Simulation summary

We ran r2SCAN ΔSCF on r2SCAN+rVV10 geometries on a surface O atom (bonded to Si; accepting an H bond from N, accepting an H bond from O; 0.4 Å below the adsorbate-free surface's top heavy atom) beside reacted SiMe3(NEt2) (turned into C7H20NSi (with H from the slab, with no bond to the surface)) on a-SiO2 with OH coverage of 4.1 nm⁻² (adsorbate coverage of 0.69 per nm²) (remark: its lab check passed, but had no case like this; one small patch, and a learned potential made the glass; the surface is metastable, as it has a lower form; other products may be lower) and found that its E_B(O 1s) (adsorbate-free surface E_vac = 0, calibrated to one experimental line) is 535.85 eV, its O 1s chemical shift referenced to the substrate's own O 1s line is -2.35 eV, its initial-state component of the O 1s binding energy shift with respect to the substrate line is -1.86 eV and its final-state component of the O 1s CLS (referenced to the substrate line) is -0.49 eV.
We ran r2SCAN ΔSCF on r2SCAN+rVV10 geometries on a surface O atom (bonded to 3 Hf, and to Mo of the adsorbate; 1.0 Å below the adsorbate-free surface's top heavy atom) beside intact adsorbed MoO2Cl2 on clean monoclinic HfO2(-111) surface (adsorbate coverage of 0.76 per nm²) (remark: its lab check passed, but had no case like this) and found that its E_B(O 1s) (adsorbate-free surface E_vac = 0, calibrated to one experimental line) is 535.02 eV, its O 1s chemical shift referenced to the substrate's own O 1s line is -0.47 eV, its initial-state component of the O 1s binding energy shift with respect to the substrate line is -0.48 eV and its final-state component of the O 1s CLS (referenced to the substrate line) is 0.01 eV.
We ran r2SCAN ΔSCF on r2SCAN+rVV10 geometries on a surface O atom (bonded to Ir, and to C and Si of the adsorbate; 1.1 Å above the adsorbate-free surface's top heavy atom) beside reacted SiMe3(NMe2) (split into C4H12NSi (on Ir and O) and CH3 (on O)) on Ir(111)-(2×2) with 0.25 ML of O in fcc sites (adsorbate coverage of 0.98 per nm²) (remark: its lab check passed, but had no case like this; other products may be lower) and found that its O 1s XPS peak position on a Fermi-referenced binding-energy scale calibrated with one measured line is 532.42 eV.
When a surface O atom (bonded to H and 2 Al, and to Hf of the adsorbate; donating 2 H bonds to O; level with the adsorbate-free surface's top heavy atom; O-Al 1.88 to 2.03 Å, O-adsorbate Hf 2.20 Å) beside the adsorbed product of the step O-HfCl3* + H2O → O-HfCl2(OH)* + HCl (earlier: HfCl4 binds at O-H and loses Cl as HCl) on hydroxylated α-Al2O3(0001) surface with 15.3 bridging OH groups per nm² (adsorbate coverage of 0.73 per nm²) is calculated with PBEsol ΔSCF on r2SCAN+rVV10 geometries (remark: its lab check passed, but had no case like this; the product may have lower forms), the E_B(O 1s) (adsorbate-free surface E_vac = 0, calibrated to one experimental line) is 536.24 eV and the O 1s chemical shift referenced to the substrate's own O 1s line is 1.90 eV.
We ran r2SCAN ΔSCF on r2SCAN+rVV10 geometries on an O atom (in CH3O; bonded to C, and to 3 Mo of the surface) of reacted MeOH (split into CH3O (on Mo) and H (on Mo)) on Mo(110) (clean surface) (adsorbate coverage of 0.89 per nm²) (remark: other products may be lower) and found that its O 1s XPS peak position on a Fermi-referenced binding-energy scale calibrated with one measured line is 532.20 eV.
When a surface O atom (bonded to H and 3 Mg, and to Mg of the adsorbate; 0.1 Å above the adsorbate-free surface's top heavy atom; one of 2 alike) beside the adsorbed product of the step O-Mg(C5H5)* + H2O → O-Mg(OH)* + CpH (earlier: MgCp2 binds at O-H and loses Cp as CpH) on hydroxylated MgO(111), with 13.1 bridging OH per nm² (coverage 1.09 per nm²) is calculated with PBEsol ΔSCF on r2SCAN+rVV10 geometries (remark: its lab check passed, but had no case like this; the product may have lower forms), the E_B(O 1s) (adsorbate-free surface E_vac = 0, calibrated to one experimental line) is 534.74 eV and the O 1s chemical shift referenced to the substrate's own O 1s line is 2.37 eV.
We ran HSE06 ΔSCF on r2SCAN+rVV10 geometries on a surface O atom (bonded to Ga, Zn and In, and to In of the adsorbate; 1.8 Å below the adsorbate-free surface's top heavy atom) beside intact adsorbed InCl3 on bare amorphous InGaZnO4 (coverage 0.86 per nm²) (remark: its lab check passed, but had no case like this; one small patch, and a learned potential made the glass) and found that its E_B(O 1s) (adsorbate-free surface E_vac = 0, calibrated to one experimental line) is 536.50 eV and its O 1s chemical shift referenced to the substrate's own O 1s line is 0.46 eV.
When a surface O atom (bonded to 3 Zr, and to Hf of the adsorbate; 0.9 Å below the adsorbate-free surface's top heavy atom) beside the adsorbed product of the step O-H* + Hf(NEtMe)4 → O-Hf(NEtMe)3* + HNEtMe on OH-terminated m-ZrO2(-111) (4.5 bridging OH nm⁻²) (adsorbate coverage of 0.75 per nm²) is calculated with HSE06 ΔSCF on r2SCAN+rVV10 geometries (remark: its lab check passed, but had no case like this; the product may have lower forms), the E_B(O 1s) (adsorbate-free surface E_vac = 0, calibrated to one experimental line) is 534.60 eV and the O 1s chemical shift referenced to the substrate's own O 1s line is -0.03 eV.